Crystal, Symmetry, System, Method, Remark, Formation energy [eV per atom]
RbGeP, R3m, -, r2SCAN, -, -0.32
Sc3In3Ga2N8, P2/m, -, MS-PBEl, doubtful: it includes the strain energy of another functional's geometry, -0.49
Ag4TiTe3S, Cm, -, PBEsol, -, -0.29
KAgO, P4/nmm, -, HSE06, -, -0.42
KLi2PO3S, Cm, -, PBEsol, -, -2.01
D022-Mn3Ga, I4/mmm, -, r2SCAN, -, -0.20
ScNbV4, F-43m, -, PBEsol, -, 0.13
CaMgS2, P4/mmm, -, PBEsol, -, -1.80
BaRh2Ga3, P6/mmm, -, SevenNet-0 (machine-learned potential), -, -0.63
SrPb2S3, P-3m1, -, LDA, doubtful: it includes the strain energy of another functional's geometry, -1.16
Ni2NbPO7, Cm, -, r2SCAN, not the ground state, -2.09
VPb2Cl6, C2/m, -, r²SCAN+rVV10, -, -1.51
ZrNb2Te6, P-31m, -, rVV10, -, -0.50
LiScNiGe, F-43m, -, PBEsol, -, -0.67
SbGa3Se4TeS, Cm, -, PBEsol, -, -0.37
Rb2AuBr3Cl, Amm2, -, r²SCAN+rVV10, -, -1.42
Mg2TeSe, P4/nmm, "SL with (m, n) = (2, 2)", MS-PBEl, -, -1.04
MoAgCu2, Pmm2, -, mBEEF, -, 0.45
TaTi3CN, Cm, -, PBEsol, -, -1.00
La2AlTe, Cmcm, -, BEEF-vdW, -, -0.96
Zr3VO, Pm-3m, -, r2SCAN, -, -1.03
Cs3RbAs4H4, P1, -, PBEsol, doubtful: it relaxed to a cell whose proportions differ from the given one's by over 8%, -0.30
Lu4O, Pm-3m, -, r2SCAN, -, -1.12
LaIrGa5, P4/mmm, -, r2SCAN, -, -0.58